{"compound": "Al", "space_group": "Fm-3m", "system": "In migration by the vacancy mechanism, path: the lowest for long-range travel, on Al's site, paired with a vacancy of Al", "method": "DFT (r2SCAN)", "remark": "the same calculation in PBEsol missed its lab check", "migration volume (positive if pressure raises the barrier) [Å³]": 4.2, "slope of the migration barrier with tensile biaxial strain in the (111) plane (minimum over orientations) [meV/%]": -41, "slope of the migration barrier with tensile biaxial strain in the (111) plane (maximum over orientations) [meV/%]": -17, "slope of the migration barrier with tensile strain under uniaxial stress along [100] (minimum over orientations) [meV/%]": -54, "slope of the migration barrier with tensile strain under uniaxial stress along [100] (maximum over orientations) [meV/%]": 23}
{"compound": "baddeleyite-type HfO2", "system": "vacancy-assisted diffusion of substitutional Sn on Hf sites, path: the lowest for long-range travel along one line, charge -4", "method": "DFT-PBEsol", "remark": "a rival form or path lies close; not checked against measurements", "migration volume (positive if pressure raises the barrier) [Å³]": -0.3, "slope of the migration barrier with tensile biaxial strain in the (001) plane [meV/%]": -215, "slope of the migration barrier with tensile strain under uniaxial stress along [100] [meV/%]": -112}